When Pt2Pd3 (space group I4/mmm) is calculated with hybrid DFT (HSE06), the B0 is 214 GPa.
We ran DFT (PBEsol) on ordered Mg0.5Cd0.25Zn0.25O (space group P-42m, #111) and found that its B0 is 122 GPa.
We ran PET-OMat-S (machine-learned potential) on Ca3La3AlGa2Si3 (space group C2, #5) and found that its B0 is 52 GPa.
We ran PET-OMAD-S (machine-learned potential) on IrNiSi4 (space group R-3m, #166) and found that its B0 is 165 GPa.